Calculated properties

Compound	Case	Functional	Remark	Result
a-HfO<sub>2</sub> with a surface OH coverage of 6.7 per nm²	tetraisopropoxohafnium adsorbed, simulation cell cross-section 2.39 nm²	r²SCAN+rVV10	not checked against measurements; one patch of a glass that a learned potential made	molecular adsorption energy (negative if bound) -3.46 eV
bare (100) face of TiN	reaction AlHMe2 → C2H6Al* + H* (by C-H scission, on the surface's metal atoms; AlHMe2 = hydridodimethylaluminium) at a full inhibitor layer of butanethiol (bound by BuSH → C4H9S* + ½ H2; 5.6 per nm²), supercell area 1.78 nm², p<sub>gas</sub> = 10 Pa	transition-state theory on optB88-vdW//r²SCAN+rVV10	not checked against measurements; an unconfirmed saddle; assumes that the H is carried off; its electronic state is in doubt; other bonds change too; the inhibitors move aside, over an unknown barrier; the reference layer relaxed to a lower form; with estimated vibrations	log10 of the net rate per site in s⁻¹, ignoring competing reactions (150 °C) -22.6; log10 of the net rate per site in s⁻¹, ignoring competing reactions (250 °C) -18.8; log10 of the net rate per site in s⁻¹, ignoring competing reactions (350 °C) -16.1
a-SiO<sub>2</sub> with a surface OH coverage of 4.1 per nm²	reaction [C10H22Si]H* + RuO4 → [C10H22Si]ORuO2(OH)* at a full inhibitor layer of (dimethylamino)dimethyl(octyl)silane (bound by SiMe2(nOct)(NMe2) + H* → SiC10H23* + C2H7N; 2.8 per nm²), less one molecule per cell,, supercell area 1.45 nm², p<sub>gas</sub> = 10 Pa	transition-state theory on rev-vdW-DF2//r²SCAN+rVV10	not checked against measurements; one patch of a glass that a learned potential made; the reference layer relaxed to a lower form; the slab has a lower form; with estimated vibrations	log10 of the net rate per site in s⁻¹, ignoring competing reactions (150 °C) -5.6; log10 of the net rate per site in s⁻¹, ignoring competing reactions (250 °C) -4.9; log10 of the net rate per site in s⁻¹, ignoring competing reactions (350 °C) -5.9
molybdenum (110) surface with an ordered (2×1) oxygen adlayer in three-fold hollows at half-monolayer coverage	reaction [C4H9S]* + MoCl5 → Cl* + [C4H9S]MoCl4* at a full inhibitor layer of butanethiol (bound by BuSH → C4H9S* + ½ H2; 5.0 per nm²), less one molecule per cell,, simulation cell cross-section 1.82 nm²	optB88-vdW//r²SCAN+rVV10	not checked against measurements; the reference layer relaxed to a lower form; the top may be a constrained point on the way into the layer	transition-state energy (relative to the separated reactants) -1.26 eV
clean ruthenium (0001) surface	reaction [C4H9Si]H* + Hf(NMe2)4 → [C4H9Si]Hf(NMe2)3* + HNMe2 (Hf(NMe2)4 = tetrakis(dimethylamido)hafnium) at a full inhibitor layer of butylsilane (bound by SiH3(nBu) → SiC4H10* + H2; 6.3 per nm²), simulation cell cross-section 1.57 nm²	rev-vdW-DF2//r²SCAN+rVV10	not checked against measurements; from a constrained structure, not a true saddle; the reference layer relaxed to a lower form	transition-state energy (relative to the separated reactants) 11.00 eV; activation barrier (from the adsorbed state) 11.58 eV
bare noncrystalline Al<sub>2</sub>O<sub>3</sub>	HfCl4 adsorbed on a full inhibitor layer of aniline (bound by aniline → C6H6N* + H*; 2.7 per nm²), less one molecule per cell,, supercell area 1.11 nm², p<sub>gas</sub> = 10 Pa	transition-state theory on r²SCAN+rVV10	not checked against measurements; one patch of a glass that a learned potential made; with estimated vibrations	log10 of the equilibrium fractional coverage by the intact molecule, ignoring reactions (250 °C) 0.0
bare W(110)	WF6 adsorbed on a full inhibitor layer of bis(dimethylamino)dimethylsilane (bound by SiMe2(NMe2)2 → SiC4H12N* + C2H6N*; 1.3 per nm²), less one molecule per cell,, 1.48 nm² cell, gas at 10 Pa	transition-state theory on rev-vdW-DF2//r²SCAN+rVV10	not checked against measurements; with estimated vibrations	log10 of the equilibrium fractional coverage by the intact molecule, ignoring reactions (400 °C) 0.0
clean rhodium (111) surface	inhibitor layer of (dimethylamino)trimethylsilane (bound by SiMe3(NMe2) → SiC5H14N* + ½ H2), simulation cell cross-section 0.99 nm²	r²SCAN+rVV10	this method missed its lab check on layers' densities and losses	reaction energy per added molecule (from 0 to 1 per nm²) -1.28 eV
NH<sub>2</sub>/NH-terminated amorphous Si<sub>3</sub>N<sub>4</sub> (4.3 NH<sub>2</sub>/nm², 4.3 NH/nm²)	reaction N-[C6H12BO2]* + Ru(EtCp)2 → N-Ru(EtCp)* + [C6H12BO2]EtCp (Ru(EtCp)2 = bis(ethylcyclopentadienyl)ruthenium) at a full inhibitor layer of pinacolborane (bound by HBpin + H* → BC6H12O2* + H2; 1.7 per nm²), less one molecule per cell,, supercell area 1.16 nm², p<sub>gas</sub> = 10 Pa	transition-state theory on ωB97M-V//r²SCAN+rVV10	not checked against measurements; from a constrained structure, not a true saddle; its edge-sharing tetrahedra may be unusually reactive; one patch of a glass that a learned potential made; the final products' energy is unknown; the slab has a lower form; with estimated vibrations	log10 of the net rate per site in s⁻¹, ignoring competing reactions (150 °C) -64.2; log10 of the net rate per site in s⁻¹, ignoring competing reactions (250 °C) -52.0; log10 of the net rate per site in s⁻¹, ignoring competing reactions (350 °C) -43.9
clean copper (111) surface	reaction Ru(tmm)(CO)3 → Ru(CO)3* + tmm* (Ru(tmm)(CO)3 = tricarbonyl(trimethylenemethane)ruthenium), simulation cell cross-section 0.88 nm²	rev-vdW-DF2//r²SCAN+rVV10	r2SCAN+rVV10 missed its lab check on barriers; crowded by its periodic images; the saddle covers only part of the step; the saddle may be that of another motion	transition-state energy (relative to the separated reactants) 0.00 eV; largest barrier from a minimum on the path itself 0.54 eV
Si<sub>0.5</sub>Ge<sub>0.5</sub>(100) surface with each dimer's Si bearing OH and its Ge bearing H, on alternate sides of the dimer row	reaction Ge-H* + MoCl5 → Ge-MoCl4* + HCl at a full inhibitor layer of (dimethylamino)trimethylsilane (bound by SiMe3(NMe2) + H* → SiC3H9* + C2H7N; 3.3 per nm²), less one molecule per cell,, supercell area 1.22 nm², p<sub>gas</sub> = 10 Pa	transition-state theory on optB88-vdW//r²SCAN+rVV10	not checked against measurements; an electron may have moved between the precursor and the surface; from a constrained structure, not a true saddle; one random arrangement of the alloy; with estimated vibrations	log10 of the rate constant of the reaction from the adsorbed state in s⁻¹ (400 °C) -1.3
hydroxylated rutile SnO<sub>2</sub>(110) surface, terminal OH density 4.7 nm⁻² and bridging OH density 4.7 nm⁻²	reaction O-H* + Ru(EtCp)2 → O-Ru(EtCp)* + EtCpH (Ru(EtCp)2 = bis(ethylcyclopentadienyl)ruthenium) at a full inhibitor layer of (dimethylamino)trimethylsilane (bound by SiMe3(NMe2) + H* → SiC3H9* + C2H7N; 2.3 per nm²), supercell area 1.29 nm², p<sub>gas</sub> = 10 Pa	transition-state theory on r²SCAN+rVV10	not checked against measurements; from a constrained structure, not a true saddle; its electronic state is in doubt; sensitive to the slab's thickness; with estimated vibrations	Arrhenius activation energy of the reaction from the adsorbed state (250 °C) 5.84 eV; log10 of the prefactor of the reaction from the adsorbed state in s⁻¹ (250 °C) 14.4; log10 of the rate constant of the reaction from the adsorbed state in s⁻¹ (250 °C) -41.9; log10 of the reaction probability per collision (250 °C) -56.3